[DFT-r2SCAN] GaAl5P4Sb2 [P1], Ge_P defect (site 4 of 4), 1 of 8 replaced: unit-cell edge length a = 3.948 Å, b-axis length = 6.707 Å, lattice parameter c = 10.76 Å, doped-site bond distance d_avg, averaged over the 4 nearest neighbours = 2.436 Å, ΔV_atom/V_atom = 0.645 %